hexagonal Y₆RuGa₂ intermetallic [#189]
functional: r2SCAN meta-GGA
nearest-neighbour Y–Ru distance: 2.92 Å
nearest-neighbour Y–Ga distance: 2.99 Å

orthorhombic terbium tungsten boride TbWB₄ [#55]
functional: r2SCAN meta-GGA
minimum B–B interatomic distance: 1.76 Å
nearest-neighbour W–B distance: 2.37 Å
nearest-neighbour Tb–B distance: 2.68 Å

orthorhombic ErFe₆Ga₆ intermetallic [#71]
functional: r2SCAN meta-GGA
minimum Fe–Fe interatomic distance: 2.49 Å
nearest-neighbour Fe–Ga distance: 2.53 Å
nearest-neighbour Er–Ga distance: 2.84 Å

monoclinic Sr₅PtAg intermetallic [#11]
functional: r2SCAN meta-GGA
nearest-neighbour Sr–Pt distance: 3.06 Å
nearest-neighbour Sr–Ag distance: 3.24 Å